Calculated properties

When LaNiGe2 (Cmmm) is calculated with r²SCAN, the interband ε_2 at 0.5 eV is 45, the interband ε_2 at 0.75 eV is 34, the interband ε_2 at 1 eV is 29, the interband ε_2 at 1.25 eV is 23, the interband ε_2 at 1.5 eV is 20 and the interband ε_2 at 2 eV is 17. We ran r2SCAN+U on InGa2MoO6 (C2/c) and found that its average QTAIM charge of In is 1.97 e, its average QTAIM charge of Ga is 1.94 e, its average QTAIM charge of Mo is 2.01 e and its average QTAIM charge of O is -1.31 e. When Mg9ZnGa2 (P4/mmm) is calculated with r²SCAN, the Zn 3d projected DOS at the Fermi level (states/eV per Zn atom) is 0.006, the Ga 4s projected DOS at the Fermi level (states/eV per Ga atom) is 0.051 and the Ga 4p projected DOS at the Fermi level (states/eV per Ga atom) is 0.62. We ran r2SCAN+U on K3Cu2CrCl9 (P-3m1) and found that its volume is 22.9 Å³/atom. We ran r2SCAN+rVV10 on HgCdSe2 (P-4m2) and found that its modulus of elasticity in shear is 13.4 GPa, its Young's modulus is 37.1 GPa, its Poisson's coefficient ν is 0.38, its density ρ is 6.81 g/cm3, its B is 53.6 GPa and its universal anisotropy is 1.4. We ran r²SCAN on CrNiRhIr (Pmm2) and found that its Ni–Rh nearest-neighbor distance is 2.59 Å, its Cr–Ir nearest-neighbor distance is 2.60 Å and its Ni–Ir nearest-neighbor distance is 2.60 Å. We ran r²SCAN on TaMn3Rh4 (P4/mmm) and found that its electronic density of states N(E_F) with SO coupling is 0.21 per eV per atom and its spin-orbit-corrected cohesive energy E_coh is 5.35 eV per atom. We ran r²SCAN on Hf5Si3 (P63/mcm) and found that its principal component of the electric field gradient at the silicon site is 2.98 ×10²¹ V/m² and its Si-site field-gradient asymmetry parameter is 0.59. When RaCl2·H2O (Pnma) is calculated with r²SCAN, the volume is 20.2 Å³/atom. When Hf3NiPd3As4 (Pm) is calculated with r²SCAN, the Ni–As nearest-neighbor distance is 2.41 Å, the Pd–As nearest-neighbor distance is 2.49 Å and the Hf–As nearest-neighbor distance is 2.58 Å. We ran r2SCAN + SOC on Cs4Tc6Se13 (C2/c) and found that its VB spin splitting is 0.00 meV, its linear-in-k valence-band spin-splitting parameter is 0.00 eV Å, its spin-orbit-induced spin splitting in the conduction band is 0.00 meV and its conduction-band spin-splitting constant α is 0.00 eV Å. When K2Tl2CrCl6 (C2/m) is calculated with r2SCAN+U+rVV10 shifted to the HSE06 gap, the optical absorption edge at 1 μm⁻¹ (direct transitions only) is 4.06 eV, the calculated absorption onset energy minus bandgap is 0.92 eV, the optical absorption edge at 10 μm⁻¹ (direct transitions only) is 5.27 eV, the absorption coefficient at 589 nm from direct transitions is 0.00 per μm and the theoretical maximum power conversion efficiency of a 0.5 μm thick solar cell from direct absorption is 0.5 %. When CoZn4 (I4/m) is calculated with r²SCAN, the Co–Zn nearest-neighbor distance is 2.57 Å. We ran r2SCAN+rVV10 on C12H12F12 (P-1) and found that its stiffness coefficient c45 is 2.2 GPa, its stiffness coefficient c46 is 4.5 GPa and its stiffness coefficient c56 is -0.1 GPa. When Sc2PtGa2 (P4/mbm) is calculated with r²SCAN, the volume is 17.8 Å³/atom. When NaLuZn2F8 (I422) is calculated with r²SCAN, the m* of holes parallel to the (001) plane is 5.4 m₀ and the m*_h,∥c is 1.3 m₀. When MgCdO2 (Pmmn) is calculated with r2SCAN + SOC, the VB spin splitting is 0.00 meV, the linear-in-k valence-band spin-splitting parameter is 0.00 eV Å, the spin-orbit-induced spin splitting in the conduction band is 0.00 meV and the conduction-band spin-splitting constant α is 0.00 eV Å. We ran r2SCAN+U on CrSn2F11 (Iba2) and found that its hole effective mass along the b axis is 21 m₀, its m*_h,∥c is 30 m₀ and its hole effective mass along a is 33 m₀. We ran r²SCAN on NbV2Mo3 (P4/mmm) and found that its interband ε_2 at 3 eV is 22 and its interband ε_2 at 5 eV is 15. We ran r²SCAN on Ni2Be4Si (P63mc) and found that its ⟨ε_2^inter⟩ (800–2500 nm) is 29. We ran r2SCAN+rVV10 on KAgHgBr6 (P1) and found that its ΔH_f is -0.69 eV per atom. When Ba3Ru2TaO9 (P63/mmc) is calculated with HSE06, the calculated direct band gap is 1.24 eV. When CaAg2TiS4 (I-42m) is calculated with HSE06, the calculated direct band gap is 2.51 eV and the calculated energy gap including spin-orbit interaction is 2.31 eV. We ran r²SCAN on Sc3CuAl3Sn2 (P-62m) and found that its Sn 5s orbital occupancy per atom is 1.3, its band center ε_5s − E_F of occupied Sn states is -8.19 eV, its Sn 5p orbital occupancy per atom is 3.1 and its band center ε_5p − E_F of occupied Sn states is -3.08 eV.